Relaxed structures from a DFT study of the As vacancy at the Ga core of the perfect 60° dislocation in GaAs (F-43m)

They can include metastable forms and reference structures, such as a clean host or a free molecule. Learned potentials proposed many of the starting structures, and made any amorphous part.

The defect in the dipole's cell (As287Ga288, charge -2, net moment 1 μB), relaxed in r2SCAN:
575
Lattice="18.9511 -19.7375 -0.8986 22.6495 19.7375 0.508 0 0 16.0337" pbc="T T T"
As 23.09 -3.65 0.007
Ga 18.349 -2.878 0
Ga 25.417 -2.78 -0.014
Ga 23.215 -6.12 0.14
As 16.11 -3.756 0.09
As 20.626 -16.855 0.215
Ga 23.008 -16.018 0.21
As 23.182 -13.549 0.24
As 25.612 -10.258 0.235
Ga 20.932 -9.431 0.224
As 20.902 -6.966 0.164
As 27.985 -6.894 0.215
Ga 16.269 -6.198 0.227
Ga 16.072 -16.044 0.269
As 16.254 -13.588 0.329
Ga 25.548 -12.751 0.254
Ga 18.56 -12.737 0.268
As 18.624 -10.278 0.269
Ga 27.959 -9.412 0.274
Ga 30.349 -6.023 0.332
As 30.443 -3.52 0.315
Ga 14.056 -9.494 0.389
As 14.013 -7.068 0.393
Ga 11.649 -3.026 0.418
As 11.139 -0.65 0.389
As 11.773 -10.309 0.513
Ga 9.475 -6.381 0.622
Ga 32.909 -2.772 0.555
As 7.163 -7.063 0.725
As 9.474 -3.995 0.747
As 40.409 -0.431 0.669
As 33.486 -0.339 0.742
Ga 35.874 0.417 0.703
As 36.41 2.848 0.841
Ga 5.171 -2.856 0.881
Ga 32.051 3.936 1.011
Ga 34.409 7.016 0.963
As 5.703 -0.437 1.078
Ga 8.13 0.33 1.073
Ga 1.18 0.444 1.053
As 8.812 2.746 1.142
As 29.821 3.07 1.141
As 32.099 6.333 1.057
Ga 27.58 7.028 1.195
As 27.527 9.462 1.241
Ga 29.813 10.262 1.157
Ga 11.351 3.454 1.266
Ga 25.467 3.704 1.339
As 11.31 6.006 1.254
As 25.323 6.165 1.318
Ga 13.65 6.924 1.33
As 13.659 9.441 1.288
Ga 25.334 13.591 1.344
As 18.402 6.152 1.404
Ga 20.71 6.982 1.392
As 20.669 9.446 1.377
Ga 16.004 10.271 1.356
Ga 22.972 10.29 1.352
As 23.028 12.746 1.387
As 16.071 12.756 1.37
Ga 18.427 13.559 1.407
As 25.504 16.045 1.426
As 14.447 -0.545 1.549
As 16.252 2.834 1.459
As 23.216 2.869 1.458
Ga 18.558 3.686 1.478
As 18.623 16.022 1.47
Ga 20.99 16.868 1.473
Ga 23.756 0.445 1.616
As 28.334 -0.479 1.683
As 21.46 -0.418 1.705
Ga 16.679 0.384 1.667
As 19.552 -3.699 2.021
Ga 21.837 -2.861 1.973
Ga 30.261 0.842 2.035
As 26.673 -3.644 2.058
Ga 14.939 -2.931 2.075
Ga 19.508 -16.021 2.225
Ga 22.026 -12.725 2.243
As 22.092 -10.259 2.231
Ga 24.425 -9.435 2.227
As 17.434 -7.007 2.229
As 24.406 -6.962 2.162
Ga 19.715 -6.156 2.158
Ga 26.736 -6.109 2.192
Ga 29.058 -2.756 2.231
As 17.169 -16.882 2.259
As 19.694 -13.561 2.265
Ga 15.162 -12.735 2.349
As 29.119 -10.311 2.3
Ga 17.481 -9.456 2.279
As 15.197 -10.298 2.378
As 31.503 -6.922 2.363
Ga 12.872 -6.272 2.415
As 12.756 -3.857 2.402
Ga 10.633 -9.533 2.54
Ga 33.873 -6.136 2.484
As 10.616 -7.132 2.6
As 34.052 -3.659 2.553
Ga 36.463 -2.871 2.594
As 36.957 -0.437 2.699
Ga 39.33 0.419 2.686
Ga 6.077 -6.215 2.754
Ga 8.463 -3.101 2.794
Ga 32.551 0.701 2.785
As 6.16 -3.781 2.858
Ga 35.42 3.775 2.867
As 35.523 6.201 2.946
As 33.135 3.07 2.975
As 9.045 -0.73 3.1
As 2.259 -0.409 3.052
Ga 4.638 0.44 3.08
As 5.19 2.869 3.111
Ga 7.641 3.625 3.141
Ga 30.982 7.101 3.086
As 30.959 9.507 3.146
Ga 28.742 3.9 3.152
As 7.752 6.119 3.165
As 28.702 6.308 3.22
Ga 10.133 6.899 3.237
As 12.661 2.705 3.307
Ga 24.176 6.99 3.33
As 24.116 9.447 3.336
Ga 12.498 10.304 3.286
Ga 26.401 10.288 3.263
As 26.43 12.731 3.324
Ga 13.142 0.233 3.428
As 26.596 2.871 3.371
Ga 14.984 3.635 3.418
As 14.873 6.12 3.358
As 21.888 6.157 3.393
Ga 17.203 6.965 3.394
As 17.179 9.441 3.368
Ga 19.508 10.266 3.38
As 19.574 12.731 3.407
Ga 21.9 13.575 3.398
Ga 24.43 16.894 3.446
As 19.775 2.857 3.5
Ga 22.054 3.698 3.458
As 22.096 16.032 3.467
As 17.937 -0.44 3.703
As 24.88 -0.435 3.723
Ga 20.216 0.411 3.673
Ga 27.136 0.447 3.652
As 23.044 -3.698 4.017
Ga 18.357 -2.875 4.002
Ga 25.364 -2.872 3.997
Ga 23.196 -6.159 4.15
As 16.116 -3.75 4.095
As 20.624 -16.854 4.222
Ga 23.006 -16.02 4.219
As 23.178 -13.552 4.248
As 25.606 -10.266 4.243
Ga 20.926 -9.445 4.234
As 20.885 -6.984 4.173
As 27.971 -6.915 4.227
Ga 16.275 -6.193 4.233
Ga 16.093 -16.041 4.282
As 16.261 -13.584 4.34
Ga 25.545 -12.757 4.264
Ga 18.564 -12.74 4.278
As 18.621 -10.283 4.279
Ga 27.956 -9.428 4.288
Ga 30.324 -6.006 4.331
As 30.384 -3.471 4.289
Ga 14.065 -9.486 4.398
As 14.018 -7.061 4.401
Ga 11.649 -3.023 4.427
As 11.137 -0.648 4.397
As 11.781 -10.297 4.523
Ga 32.897 -2.751 4.541
Ga 9.477 -6.377 4.633
As 7.163 -7.056 4.736
As 40.415 -0.429 4.682
Ga 35.893 0.432 4.716
As 9.475 -3.993 4.756
As 33.493 -0.322 4.761
Ga 5.171 -2.858 4.888
As 36.434 2.861 4.852
Ga 32.115 3.951 5.015
Ga 34.428 7.031 4.972
As 5.699 -0.438 5.087
Ga 8.127 0.329 5.082
Ga 1.183 0.445 5.064
As 32.117 6.346 5.069
As 8.81 2.745 5.15
As 29.874 3.11 5.155
Ga 27.554 7.071 5.24
Ga 29.812 10.271 5.174
Ga 11.35 3.453 5.274
As 11.308 6.004 5.263
As 25.312 6.167 5.336
Ga 13.65 6.918 5.345
As 13.661 9.433 5.309
As 27.518 9.493 5.263
Ga 22.975 10.286 5.343
Ga 25.337 13.585 5.346
Ga 25.456 3.707 5.377
As 18.404 6.149 5.405
Ga 20.712 6.981 5.391
As 20.671 9.444 5.378
Ga 16.006 10.263 5.37
As 16.076 12.747 5.389
As 23.029 12.744 5.386
Ga 18.431 13.556 5.419
As 25.505 16.041 5.431
As 14.454 -0.545 5.546
As 16.25 2.832 5.46
As 23.21 2.854 5.481
Ga 18.555 3.682 5.478
As 18.633 16.018 5.489
Ga 20.997 16.87 5.486
As 21.395 -0.438 5.737
Ga 16.69 0.383 5.657
Ga 23.666 0.416 5.69
As 28.267 -0.353 5.854
As 19.537 -3.712 6.032
Ga 21.818 -2.878 5.989
As 26.627 -3.647 6.077
Ga 14.942 -2.931 6.082
Ga 30.259 0.914 6.101
Ga 19.513 -16.021 6.237
As 22.091 -10.262 6.242
Ga 24.424 -9.442 6.238
As 17.427 -7.012 6.24
As 24.398 -6.967 6.176
Ga 19.707 -6.167 6.17
Ga 26.73 -6.122 6.204
Ga 28.976 -2.75 6.19
As 17.178 -16.882 6.275
As 19.697 -13.562 6.277
Ga 22.028 -12.728 6.254
As 29.117 -10.313 6.314
Ga 17.48 -9.459 6.289
Ga 15.166 -12.735 6.36
As 15.196 -10.298 6.388
As 31.484 -6.891 6.367
Ga 12.874 -6.27 6.424
As 12.758 -3.856 6.41
Ga 33.863 -6.126 6.486
As 34.028 -3.645 6.55
Ga 10.635 -9.531 6.551
As 10.617 -7.13 6.61
Ga 36.455 -2.866 6.598
As 36.958 -0.433 6.713
Ga 39.333 0.42 6.698
Ga 6.078 -6.211 6.766
Ga 8.464 -3.099 6.804
Ga 32.559 0.723 6.806
As 6.161 -3.777 6.867
Ga 35.438 3.779 6.88
As 33.15 3.082 6.994
As 35.526 6.204 6.957
As 9.048 -0.729 7.108
As 2.255 -0.409 7.065
Ga 4.635 0.439 7.091
As 5.187 2.869 7.121
Ga 30.986 7.1 7.102
Ga 7.639 3.624 7.15
Ga 28.746 3.897 7.188
As 7.75 6.117 7.175
As 28.704 6.308 7.23
Ga 10.133 6.896 7.248
As 30.961 9.507 7.157
As 12.662 2.704 7.314
Ga 24.151 7.019 7.329
As 24.107 9.468 7.338
Ga 12.491 10.32 7.293
Ga 26.394 10.305 7.285
As 26.428 12.743 7.337
Ga 13.151 0.232 7.431
As 26.579 2.909 7.417
Ga 14.987 3.629 7.426
As 14.877 6.115 7.367
As 21.875 6.161 7.397
Ga 17.207 6.96 7.401
As 17.184 9.437 7.378
Ga 19.512 10.263 7.386
As 19.579 12.729 7.417
Ga 21.904 13.574 7.402
As 19.755 2.857 7.505
Ga 22.03 3.701 7.466
As 22.1 16.032 7.477
Ga 24.434 16.892 7.453
As 17.899 -0.45 7.712
Ga 20.159 0.409 7.691
As 24.832 -0.426 7.774
Ga 27.061 0.501 7.857
As 23.03 -3.699 8.033
Ga 18.349 -2.882 8.016
Ga 25.341 -2.859 8.035
As 16.11 -3.756 8.106
As 20.621 -16.856 8.237
Ga 23.005 -16.021 8.231
Ga 20.924 -9.447 8.245
As 20.88 -6.987 8.185
As 27.964 -6.906 8.24
Ga 16.272 -6.198 8.245
Ga 23.19 -6.161 8.165
Ga 16.093 -16.043 8.295
As 23.178 -13.553 8.259
Ga 25.545 -12.756 8.275
Ga 18.563 -12.742 8.29
As 18.619 -10.285 8.29
As 25.606 -10.265 8.255
Ga 27.955 -9.424 8.299
Ga 30.304 -5.963 8.335
As 30.333 -3.398 8.286
As 16.259 -13.587 8.352
Ga 14.061 -9.49 8.408
As 14.015 -7.065 8.411
Ga 11.65 -3.024 8.436
As 11.143 -0.647 8.399
As 11.779 -10.302 8.533
Ga 32.878 -2.739 8.542
Ga 9.478 -6.378 8.643
As 7.165 -7.057 8.746
As 40.396 -0.428 8.704
Ga 35.884 0.431 8.73
As 9.476 -3.993 8.765
As 33.484 -0.323 8.772
Ga 5.173 -2.855 8.898
As 36.435 2.858 8.867
Ga 32.1 3.94 9.035
Ga 34.421 7.025 8.984
As 5.704 -0.435 9.095
Ga 8.132 0.331 9.089
Ga 1.172 0.444 9.078
As 32.112 6.337 9.085
As 8.813 2.747 9.159
As 29.857 3.118 9.191
Ga 29.813 10.269 9.186
Ga 11.354 3.453 9.283
As 11.31 6.005 9.273
As 25.284 6.231 9.333
Ga 13.652 6.921 9.349
Ga 27.553 7.065 9.256
As 13.661 9.441 9.311
As 27.519 9.491 9.273
Ga 22.968 10.298 9.35
Ga 25.405 3.796 9.374
As 18.401 6.148 9.416
Ga 20.708 6.981 9.402
As 20.669 9.444 9.388
Ga 16.007 10.27 9.375
As 16.073 12.756 9.392
As 23.029 12.752 9.394
Ga 18.43 13.56 9.425
Ga 25.336 13.593 9.359
As 25.507 16.046 9.442
As 16.246 2.829 9.471
As 23.183 2.875 9.483
Ga 18.549 3.682 9.491
As 18.626 16.024 9.495
Ga 20.993 16.868 9.494
As 14.445 -0.549 9.56
As 21.339 -0.437 9.741
Ga 16.677 0.38 9.675
Ga 23.589 0.434 9.702
As 19.535 -3.713 10.046
Ga 21.815 -2.87 10.011
As 26.622 -3.626 10.094
Ga 14.939 -2.935 10.093
As 28.176 -0.284 10.066
Ga 24.424 -9.435 10.249
As 24.398 -6.959 10.19
Ga 19.706 -6.168 10.184
Ga 26.727 -6.103 10.217
Ga 28.957 -2.69 10.238
As 17.163 -16.885 10.294
Ga 19.504 -16.023 10.252
As 19.693 -13.563 10.288
Ga 22.026 -12.727 10.265
As 22.091 -10.26 10.252
As 29.119 -10.305 10.323
Ga 17.475 -9.463 10.3
As 17.425 -7.016 10.251
Ga 30.194 0.96 10.256
Ga 15.156 -12.741 10.371
As 15.19 -10.305 10.398
As 31.485 -6.876 10.358
Ga 12.872 -6.274 10.434
As 12.755 -3.859 10.42
Ga 33.863 -6.114 10.49
Ga 10.632 -9.537 10.562
As 10.616 -7.135 10.62
As 34.021 -3.633 10.552
Ga 36.442 -2.861 10.604
Ga 39.299 0.419 10.721
Ga 6.078 -6.208 10.774
Ga 8.466 -3.098 10.812
As 36.905 -0.425 10.752
Ga 32.521 0.702 10.811
As 6.163 -3.775 10.876
Ga 35.421 3.769 10.892
As 33.141 3.054 11.003
As 35.517 6.193 10.967
As 9.049 -0.728 11.116
As 2.262 -0.41 11.07
Ga 4.641 0.441 11.098
As 5.191 2.87 11.13
Ga 30.975 7.094 11.118
Ga 7.643 3.627 11.159
As 7.753 6.121 11.185
As 28.699 6.305 11.246
As 30.962 9.501 11.168
As 12.663 2.704 11.325
Ga 28.775 3.888 11.281
Ga 10.136 6.901 11.257
Ga 24.135 7.054 11.34
As 24.1 9.493 11.348
Ga 12.492 10.33 11.291
Ga 26.396 10.306 11.294
As 26.429 12.745 11.346
Ga 13.148 0.232 11.444
As 26.527 3.037 11.371
Ga 14.987 3.631 11.437
As 14.878 6.117 11.374
As 21.871 6.166 11.41
Ga 17.207 6.962 11.411
As 17.183 9.439 11.384
Ga 19.512 10.264 11.395
As 19.578 12.729 11.422
Ga 21.904 13.57 11.414
As 19.751 2.86 11.52
Ga 22.027 3.705 11.487
As 22.1 16.028 11.484
Ga 24.433 16.892 11.463
As 17.892 -0.45 11.73
As 24.732 -0.4 11.748
Ga 20.151 0.413 11.715
As 23.052 -3.678 12.05
Ga 18.345 -2.884 12.028
Ga 26.878 0.685 12.01
As 16.106 -3.763 12.116
Ga 25.365 -2.801 12.058
As 20.627 -16.855 12.243
Ga 23.009 -16.017 12.238
As 20.889 -6.979 12.196
As 27.975 -6.888 12.245
Ga 23.2 -6.139 12.181
Ga 16.066 -16.05 12.313
As 23.182 -13.548 12.267
Ga 18.557 -12.743 12.3
Ga 25.548 -12.749 12.284
As 18.62 -10.285 12.299
As 25.61 -10.255 12.264
Ga 20.927 -9.44 12.255
Ga 27.957 -9.41 12.309
Ga 16.263 -6.208 12.255
Ga 30.316 -5.961 12.335
As 30.362 -3.413 12.292
As 16.25 -13.593 12.362
Ga 14.041 -9.513 12.417
As 14.006 -7.083 12.42
Ga 11.65 -3.023 12.445
As 11.142 -0.647 12.413
As 11.757 -10.344 12.54
Ga 32.859 -2.728 12.542
Ga 9.478 -6.375 12.651
As 40.412 -0.434 12.698
As 7.165 -7.05 12.753
As 9.476 -3.991 12.774
As 33.34 -0.299 12.848
Ga 35.784 0.431 12.772
Ga 5.172 -2.856 12.906
As 36.397 2.847 12.888
Ga 31.954 3.807 13.017
Ga 34.375 6.97 12.992
As 5.704 -0.437 13.104
Ga 8.132 0.33 13.098
Ga 1.181 0.444 13.079
As 29.824 2.675 13.105
As 32.068 6.236 13.082
As 8.814 2.746 13.168
Ga 29.814 10.278 13.19
Ga 11.354 3.453 13.292
As 11.312 6.006 13.28
As 25.277 6.287 13.342
Ga 27.565 7.078 13.265
As 13.662 9.442 13.311
As 27.522 9.501 13.285
Ga 25.398 3.873 13.362
As 18.403 6.151 13.428
Ga 13.652 6.923 13.355
Ga 20.71 6.987 13.416
As 20.668 9.448 13.4
Ga 16.007 10.272 13.38
Ga 22.971 10.291 13.375
As 23.029 12.747 13.41
As 16.072 12.757 13.394
Ga 18.429 13.558 13.43
Ga 25.335 13.591 13.369
As 16.248 2.832 13.484
As 23.202 2.872 13.49
Ga 18.552 3.683 13.507
As 18.624 16.02 13.496
As 25.505 16.044 13.451
Ga 20.992 16.864 13.499
As 14.446 -0.548 13.574
Ga 16.678 0.383 13.692
As 21.334 -0.43 13.769
Ga 23.592 0.409 13.751
Ga 21.817 -2.863 14.019
As 19.537 -3.713 14.054
As 26.769 -3.483 14.088
Ga 14.938 -2.935 14.102
As 24.447 -6.908 14.194
Ga 19.703 -6.167 14.19
Ga 26.787 -6.003 14.218
As 17.174 -16.884 14.293
Ga 19.512 -16.017 14.254
As 19.702 -13.555 14.293
Ga 22.035 -12.712 14.271
As 29.122 -10.308 14.327
As 22.109 -10.24 14.259
Ga 17.466 -9.471 14.306
Ga 24.446 -9.399 14.257
As 17.422 -7.021 14.258
Ga 29.203 -2.529 14.319
Ga 15.127 -12.766 14.376
As 15.179 -10.322 14.405
As 31.492 -6.894 14.36
Ga 12.87 -6.276 14.44
As 12.755 -3.861 14.427
Ga 33.866 -6.115 14.495
Ga 10.629 -9.542 14.563
As 10.614 -7.139 14.625
As 34.021 -3.637 14.551
Ga 36.442 -2.868 14.607
Ga 27.103 0.676 14.593
As 36.945 -0.436 14.719
Ga 39.322 0.418 14.706
Ga 6.077 -6.209 14.783
Ga 8.464 -3.098 14.821
Ga 29.662 -0.028 14.821
As 6.161 -3.776 14.885
Ga 32.193 0.618 14.921
Ga 35.321 3.709 14.904
As 33.009 2.974 15.015
As 35.482 6.149 14.975
As 9.048 -0.729 15.125
As 2.261 -0.41 15.077
Ga 4.64 0.439 15.106
As 5.191 2.869 15.137
Ga 28.797 3.774 15.059
Ga 30.973 7.082 15.095
Ga 7.643 3.626 15.166
As 7.754 6.12 15.191
As 28.726 6.22 15.21
As 30.959 9.491 15.165
As 12.663 2.704 15.334
As 26.55 2.987 15.296
Ga 10.136 6.901 15.263
Ga 12.497 10.324 15.294
Ga 26.396 10.307 15.304
Ga 14.987 3.633 15.447
As 14.876 6.12 15.382
As 21.876 6.168 15.424
Ga 17.206 6.965 15.42
Ga 24.152 7.027 15.379
As 17.181 9.442 15.393
As 24.107 9.475 15.375
Ga 19.51 10.265 15.407
As 19.575 12.731 15.432
As 26.428 12.745 15.357
Ga 21.902 13.57 15.425
Ga 13.146 0.232 15.455
As 19.765 2.862 15.533
Ga 22.043 3.71 15.475
As 22.097 16.028 15.493
Ga 24.431 16.892 15.471
As 17.901 -0.444 15.748
As 25.049 -0.334 15.67
Ga 20.163 0.414 15.738
